DFT results

Calculations on the Nb-W-Mo compound Nb3W3Mo2 [Cmm2] with MACE-MPA-0 (machine-learned potential) yield an E_f of 0.0 eV atom⁻¹.
With PET-OMat-S (machine-learned potential), we obtain for the Np-Rh-In compound Np2Rh2In [P4/mbm] an E_f of -0.3 eV atom⁻¹.
Calculations on Mn4Rh4CoIr3Si4 [P-43m] with PBEsol yield an E_f of -0.5 eV atom⁻¹.
With SOGGA, we obtain for stannite Cu2CdSnTe4 an E_f of -0.1 eV atom⁻¹.
Calculations on CrMnSb2O8 [Cmmm] with r²SCAN yield an E_f of -1.9 eV atom⁻¹.
With SevenNet-l3i5 (machine-learned potential), we obtain for chromium germanide (Cr5Ge) [Cmmm] an E_f of 0.0 eV atom⁻¹.
With r²SCAN+SOC, we obtain for Hf4Zn2In5 [P2/m] (remark: doubtful: it includes the strain energy of another functional's geometry) an E_f of -0.3 eV atom⁻¹.
With r²SCAN, we obtain for yttrium scandate [Pmn21] an E_f of -3.7 eV atom⁻¹.
With WC, we obtain for CO2 [P42/mnm] (remark: doubtful: it includes the strain energy of another functional's geometry) an E_f of 0.1 eV atom⁻¹.
With PBEsol, we obtain for the Nb-Co-Al compound Nb2Co3Al [P4/mmm] an E_f of -0.3 eV atom⁻¹.
With r²SCAN+D3(BJ), we obtain for Si2H2Cl4 [P21/c] an E_f of -0.9 eV atom⁻¹.
Calculations on Zn2SeO [P-4m2] with LAK yield an E_f of -1.2 eV atom⁻¹.
With PBEsol, we obtain for TiCu7 [Fm-3m] an E_f of 0.1 eV atom⁻¹.
With BLYP, we obtain for the Ni-Au-In compound NiAu2In3 [P3m1] (remark: doubtful: it includes the strain energy of another functional's geometry) an E_f of 0.2 eV atom⁻¹.
Calculations on silver nickel vanadium sulfide (AgNi2VS4) [P-42m] with LDA (remark: doubtful: it includes the strain energy of another functional's geometry) yield an E_f of -0.6 eV atom⁻¹.
Calculations on C2HgN2Se2 [P21/c] with r²SCAN+D3(BJ) yield an E_f of 0.3 eV atom⁻¹.
Calculations on lithium chromium fluoride (Li2CrF4) [C2/m] with PBEsol yield an E_f of -2.5 eV atom⁻¹.
Calculations on Bi2STe2 [Cm] with LDA yield an E_f of -0.2 eV atom⁻¹.
Calculations on In4GaPSb4 [R3m] with PBEsol yield an E_f of 0.0 eV atom⁻¹.
With r²SCAN, we obtain for FePTe [P21/c] an E_f of -0.2 eV atom⁻¹.
Calculations on Sc4As2PSe [P4/mmm] with MS-PBEl yield an E_f of -1.6 eV atom⁻¹.
Calculations on Cs6RbKAg4P4 [Cm] with r²SCAN (remark: doubtful: it includes the strain energy of another functional's geometry) yield an E_f of -0.4 eV atom⁻¹.
With HSE06, we obtain for cesium rubidium platinum hydride (CsRbPtH4) [I-4m2] an E_f of -0.5 eV atom⁻¹.
Calculations on indium gallium phosphide (InGaP2) [R3m] (ordered R3m structure with 12% unlike-atom pairs) with PBEsol yield an E_f of -0.3 eV atom⁻¹.
Calculations on the Ta-Ni-Pt compound Ta8Ni3Pt [I4/m] with PBEsol yield an E_f of -0.3 eV atom⁻¹.
Calculations on titanium iridium nitride (Ti3IrN) [Pm-3m] with RPA@r²SCAN (remark: doubtful: it includes the strain energy of another functional's geometry) yield an E_f of -1.1 eV atom⁻¹.
Calculations on ZrRuCoGa [F-43m] with PBEsol yield an E_f of -0.5 eV atom⁻¹.
With RPA@r²SCAN, we obtain for the In-Bi compound In4Bi [P-3m1] (remark: doubtful: it includes the strain energy of another functional's geometry) an E_f of 0.0 eV atom⁻¹.
With PBEsol, we obtain for the V-Ni-Pd compound V6NiPd [Pm-3] an E_f of -0.2 eV atom⁻¹.
Calculations on iron aluminum germanide (Fe3AlGe2) [P6/mmm] with r²SCAN (remark: doubtful) yield an E_f of -0.1 eV atom⁻¹.
With PBEsol, we obtain for the Ti-Co-Ir-Al compound Ti3Co3IrAl [C2221] an E_f of -0.6 eV atom⁻¹.
Calculations on YSc2Sb3 [I4/mmm] with vdW-DF-cx yield an E_f of -1.1 eV atom⁻¹.